N on O's site with added H near the interface of amorphous HfO2 on amorphous In2O3 (5.5 Å into the amorphous In2O3 from interface 1) was studied in HISS (remark: one site in one model; one charge is only metastable; the passivant doesn't stay bonded at the defect; a nearby site is lower; a lower state of another sort isn't counted; includes a wider rearrangement of the stack; an unsure charge correction; the same calculation in HSE06 missed its lab check), where its +6/+5 trap level above the valence band edge of amorphous In₂O₃ equals 4.30 eV.